Simulation summary

WNiO<sub>4</sub> (P2/c, monoclinic) by HSE06+D3 (remark: D3 may have made this false; the highest of several in any direction) → zone-center LO phonon frequency 934 1/cm
tetragonal BiOCl (P4/nmm) by r2SCAN+rVV10 (remark: the highest of several in any direction) → zone-center LO phonon frequency 543 1/cm
NaNO2 (Imm2) by DFT (PBE) (remark: the highest of several in any direction) → zone-center LO phonon frequency 1324 1/cm
xenotime TmPO<sub>4</sub> by DFT (PBE) (remark: the highest of several in any direction) → zone-center LO phonon frequency 1144 1/cm
Al<sub>14</sub>Ca<sub>12</sub>O<sub>33</sub> (I-4, tetragonal) by B3LYP (remark: the highest of several in any direction) → zone-center LO phonon frequency 921 1/cm
orthorhombic K<sub>3</sub>SbS<sub>4</sub> by RPBE (remark: the highest of several in any direction) → zone-center LO phonon frequency 367 1/cm
perovskite GaNdO<sub>3</sub> by r2SCANh (remark: the highest of several in any direction) → zone-center LO phonon frequency 663 1/cm
Al<sub>2</sub>Mg<sub>3</sub>Si<sub>3</sub>O<sub>12</sub> (Ia-3d, cubic) by r2SCAN+D4 (remark: the highest of several) → zone-center LO phonon frequency 1064 1/cm